Q: What does DFT-LDA give for a (101)-cut slab of CaCu$_4$Zn$_2$ (film thickness ~8 Å, plane indexed on the ordered lattice, Au replacing the outermost Cu atoms)?
A: The work function is 5.01 eV.

Task: estimate the GGA-PBEsol result for a (100)-oriented Mg$_4$Sn$_3$ surface (Immm) (film thickness 6.5 Å).
Answer: work function 3.85 eV

Task: estimate the r2SCAN meta-GGA result for the (11-20) surface of IrCo2Ni (P-6m2) (6.5 Å film).
Answer: work function 4.50 eV

Q: What does GGA-PBEsol give for a (100)-oriented ZrMo$_4$ surface (I4/m) (film thickness 3.6 Å)?
A: The work function is 4.37 eV.

Q: What does HSE06 hybrid DFT give for a (101)-oriented MoFe$_2$Pt$_3$ surface (P4/mmm) (film thickness 10.5 Å)?
A: The work function is 4.62 eV.

Task: estimate the HSEsol result for a (100)-cut slab of Pd$_8$Au$_3$ (roughly 8 Å in thickness, corresponding to a {510} face of the cubic parent).
Answer: work function 5.17 eV

Task: estimate the HSE06 hybrid DFT result for a (110) film of Y2CuGa (about 7 Å thick, with Au for the outermost Ga).
Answer: work function 3.38 eV

Q: What does HSE06 hybrid DFT give for the (100) surface of Y2Pd2In (P4/mbm) (3.8 Å film)?
A: The work function is 3.21 eV.

Task: estimate the GGA-PBEsol result for a (11-20)-oriented La$_2$Ni$_3$Ge surface (P-6m2) (film thickness 4.1 Å).
Answer: work function 3.73 eV

Q: What does DFT-LDA give for a scandium substitutional on zirconium (Sc$_{\mathrm{Zr}}$) in a sheet of ZrSnSe$_4$ (1 out of 4)?
A: The work function is 6.33 eV.

Task: estimate the DFT-LDA result for a zinc substitutional on gallium (Zn$_{\mathrm{Ga}}$) (next to 1 Ga, 1 S and 2 Te) in a sheet of ordered GaTe$_{0.5}$S$_{0.5}$ (1 out of 16) (remark: doubtful).
Answer: work function 5.41 eV

Q: What does GGA-PBEsol give for a (010)-oriented MoBiO$_4$ surface (Pnc2) (film thickness 8.1 Å) (remark: doubtful)?
A: The work function is 4.30 eV.

Q: What does HISS give for the (110) surface of Y2PtIn (P4/mmm) (7.5 Å film)?
A: The work function is 3.56 eV.

Q: What does GGA-PBEsol give for the (0001) surface of Pd2TeSe6 (P-31m) (9.7 Å film)?
A: The work function is 5.09 eV.

Q: What does r2SCAN+SOC give for a (11-20)-oriented Sr$_2$Ca$_4$La surface (P3m1) (film thickness 9.7 Å)?
A: The work function is 2.70 eV.

Task: estimate the GGA-PBEsol result for the (110) surface of Y5Cu4Al (P4/mmm) (9.7 Å film).
Answer: work function 3.34 eV

Task: estimate the r2SCAN meta-GGA result for the (10-10) surface of Nb2V3Al (P63/mmc) (8.4 Å film).
Answer: work function 3.97 eV

Q: What does HISS give for a (10-10)-oriented Cu4LaSc surface (P6/mmm) (7.3-Å-thick slab)?
A: The work function is 3.75 eV.

Task: estimate the MS-PBEl result for the (100) surface of BaPdSi3 (I4mm) (8.7 Å film).
Answer: work function 3.39 eV

Q: What does BEEF-vdW give for a (110)-oriented Mg$_3$AuZn$_2$ surface (P4/mmm) (film thickness 4.7 Å)?
A: The work function is 4.10 eV.

Q: What does r2SCAN meta-GGA give for the (100) surface of In5Al (Cmmm) (10.1 Å film) (remark: doubtful)?
A: The work function is 3.86 eV.

Task: estimate the rVV10 result for a 2D sheet of Ta$_7$Se$_{12}$ (C2/m) (2 monolayers).
Answer: work function 5.45 eV

Q: What does HSE06 hybrid DFT give for a (110)-oriented CoNi$_4$Al$_5$ surface (C2/m) (film thickness 7.6 Å)?
A: The work function is 4.52 eV.

Task: estimate the EV93 result for the (100) surface of Hf2TaMoSi2 (Pmn21) (5.3 Å film).
Answer: work function 3.44 eV